{"compound": "anti-Ruddlesden-Popper Ba4Bi2O", "method": "r²SCAN shifted to the HSE06 gap + SOC", "refractive index n (λ → ∞)": 3.13, "clamped-ion dielectric permittivity ε(∞)": 9.78, "refractive index n (λ = 589 nm)": 3.35, "optical birefringence (λ → ∞)": 0.224, "optical anisotropy Δn (589 nm)": 0.312, "direct absorption onset at α = 1 μm⁻¹ [eV]": 0.63}
{"compound": "VTc", "space_group": "Pm-3m", "method": "DFT (r2SCAN)", "interband ε2 at 3 eV": 32, "interband ε2 at 5 eV": 15}
{"compound": "BaAu2In5", "space_group": "C2/m", "method": "DFT (r2SCAN)", "mean Bader effective charge QB of Ba [e]": 1.31, "mean Bader effective charge QB of Au [e]": -1.13, "mean Bader effective charge QB of In [e]": 0.19}
{"compound": "Ba2HfTiO6", "space_group": "Fm-3m", "method": "DFT (r2SCAN)", "Ba 5p orbital occupancy per atom": 5.9, "occupied Ba 5p band centre relative to the VBM [eV]": -10.28, "Hf 5d orbital occupancy per atom": 1.8, "occupied Hf 5d band centre relative to the VBM [eV]": -2.85, "Ti 3d orbital occupancy per atom": 2.0, "occupied Ti 3d band centre relative to the VBM [eV]": -2.89}
{"compound": "FeV2(PO4)3", "space_group": "P-1", "method": "hybrid DFT (HSE06)", "largest unsigned sphere-projected magnetic moment among iron sites [μ_B]": 3.57, "largest unsigned sphere-projected magnetic moment among vanadium sites [μ_B]": 1.51}
{"compound": "C2O5F2", "space_group": "P41212", "method": "hybrid DFT (HSE06)", "computed direct band gap [eV]": 7.24, "computed band gap with SOC [eV]": 7.20}
{"compound": "La3Tl2Sn5 intermetallic", "space_group": "Cmmm", "method": "DFT (r2SCAN)", "real relative permittivity (n² − k²) at 633 nm": -9.1, "imaginary part of the relative permittivity at 633 nm": 21}
{"compound": "Fe4O5F3", "space_group": "P1", "method": "r²SCAN+U shifted to the HSE06 gap", "computed absorption onset relative to the band gap [eV]": 0.41, "direct absorption onset at α = 10 μm⁻¹ [eV]": 1.83, "absorption coefficient at 589 nm from direct transitions [per μm]": 20, "theoretical maximum power conversion efficiency of a 0.5 μm thick solar cell from direct absorption [%]": 19.5}
{"compound": "NaCu2AsSe4", "space_group": "I-42m", "method": "r²SCAN shifted to the HSE06 gap", "ordinary refractive index at 589 nm": 2.96, "n (E ∥ c, λ = 589 nm)": 2.37}
{"compound": "RbGd2CuSeS3", "space_group": "Cmcm", "method": "DFT (r2SCAN)", "Vzz(Rb) [×10²¹ V/m²]": -1.81, "ηQ(Rb)": 0.33, "abs(CQ) for Rb [MHz]": 5.85, "highest Rb NQR frequency [MHz]": 2.98, "Vzz(Gd) [×10²¹ V/m²]": 3.15, "ηQ(Gd)": 0.23}
{"compound": "RbHg2", "space_group": "Imma", "method": "DFT (r2SCAN)", "resistivity × MFP, worst axis [×10⁻¹⁶ Ω m²]": 28.0}
{"compound": "C4H8Cl3GaO", "space_group": "P21/m", "method": "r²SCAN+rVV10", "hole effective mass along [010] [mₑ]": 6.2, "hole mass 5° off the a-axis [mₑ]": 7.0, "effective mass of holes at 5° to the ab-plane normal [mₑ]": 17}